Within PBEsol ΔSCF on r2SCAN+rVV10 geometries, a surface O atom (bonded to 2 H and Hf; donating an H bond to F; 0.4 Å above the adsorbate-free surface's top heavy atom) beside intact adsorbed WF6 on HfO2 (amorphous, 6.7 surface OH per nm²) (coverage 0.84 per nm²) (remark: its lab check passed, but had no case like this; one small patch, and a learned potential made the glass; partly dissociated, with a bond stretched by over 18%; a bond of the surface opens) is found to have an O 1s core ionization energy (relative to the vacuum level of the surface with no adsorbate, calibrated using one experimental peak) of 538.73 eV and an O 1s core-level shift with respect to the substrate line of 4.22 eV.
gaseous IrH2 (name: iridium dihydride) was studied in ωB97M-V//ωB97X-D3(BJ) (remark: a ground state's spin is unsure), where its Ir 5d weight in the excess-electron MO of the relaxed anion equals 61 %, its Ir 6s weight in the excess-electron MO of the relaxed anion equals 34 %, its excess-electron MO fraction outside the free atoms' occupied AO shells (optimized anion) equals 5 % and its root-mean-square (RMS) radius of the orbital occupied by the extra electron in the geometry-optimized anion equals 1.7 angstrom.
Within transition-state theory on optB88-vdW//r2SCAN+rVV10, bis(ethylcyclopentadienyl)ruthenium adsorbed on a full inhibitor layer of pivalic acid (bound by tBuCOOH → C5H9O2* + ½ H2; 3.8 per nm²), less one molecule per cell, on clean Ru(0001) (1.57 nm² cell, gas at 10 Pa) (remark: not checked against measurements; the inhibitors move aside, over an unknown barrier; with estimated vibrations) is found to have a lg θ_eq for molecular adsorption at 250 °C, with no reactions considered of -7.4.
Within rev-vdW-DF2, SF6 adsorbed on bare TiN(100) (coverage 0.86 per nm², reacted: split into SF2 (unbound) and 4 × F (on Ti), 4 S-F bonds opened) (remark: the same calculation in r2SCAN+rVV10 missed its lab check) is found to have a ΔE_ads, reactive, from the gas phase (exothermic < 0) of -7.71 eV.
Within DD-RSH-CAM, an Y_Al center in Al7BN8 (space group Cm, #8) (an ordered alloy, on the 4b site with 4 N neighbours at a mean 1.90 Å) is found to have an ε(3+/2+) − E_v of 1.22 eV and an E_c − ε(3+/2+) of 4.69 eV.
Within HSE06 (relaxed in HSE06), the Cl_O defect in a-In-Ga-Zn-O with a cation ratio of In:Ga:Zn = 2:3:1 (mean over sites, Fermi level at the conduction band minimum, against ½Cl2 and ½O2) (remark: a learned potential made the glass; not checked against measurements; some of its traps are shallow in r2SCAN, and may ionise in a larger cell) is found to have a formation energy of the defect in the -1 charge state of 3.17 eV.
Within CCSD(T)//PBE0-D3(BJ), the gas-phase reaction CuEt → CuH + C2H4 (remark: not checked against measurements) is found to have a H_TS − H_reactants at 298 K, single step of 162.7 kJ/mol.
Within scalar-relativistic ωB97M-V, an isolated pair of neutral H and In atoms (lowest electronic state found, relative to the separate atoms) (remark: not checked against measurements) is found to have an interaction energy at a separation of 0.6 Å of 64.54 eV, an interaction energy at a separation of 0.7 Å of 38.82 eV, an interaction energy at a separation of 0.8 Å of 23.85 eV, an interaction energy at a separation of 0.9 Å of 14.51 eV, an interaction energy at a separation of 1 Å of 8.404 eV and an interaction energy at a separation of 1.1 Å of 4.348 eV.
AlBrCl2/Al3Sc(111) with mixed Al/Sc termination was studied in rev-vdW-DF2, where its ΔE_ZPE upon adsorption equals 0 eV, its net charge of the adsorbed species by Bader analysis equals -1.02 e, its work function change upon adsorption at one adsorbate per 1.16 nm² equals 0.61 eV and its wavenumber of the stiffest harmonic adsorbate mode equals 492 cm^-1.
Al(CH3CH(CH2)CH3)F2 adsorbed on Al-terminated Al3Ti(110) was studied in r2SCAN+rVV10//rev-vdW-DF2 (remark: the same calculation in rev-vdW-DF2 missed its lab check), where its adsorption energy E_ads (negative = bound) equals -2.22 eV and its ΔE_form (ref. Al(s), CH4(g), HF(g), H2(g)) equals -2.06 eV.
An N atom (in C3H10AlN; bonded to 3 C and Al) of reacted AlH3(NMe3) (split into C3H11AlN (on Co and Si) and H (on Co)) on adsorbate-free (111) surface of CoSi2 with Si/Co/Si as its top three atomic layers (coverage 0.91 per nm²) was studied in r2SCAN ΔSCF on r2SCAN+rVV10 geometries (remark: not checked against measurements; other products may be lower), where its initial-state part of the N 1s shift (relative to N bonded to 3 C and Al in gaseous AlH3(NMe3), after adding the adsorbate-free surface's work function) equals 1.83 eV.
Within RPBE on r2SCAN+rVV10 geometries, single Ag atom on freestanding 1T-HfSe2 monolayer with two Se vacancies at nearest sites on opposite faces (remark: not checked against measurements; the empty opening is metastable; leaving the opening costs more) is found to have an out-of-plane migration barrier through the layer from the landing site of 1.25 eV.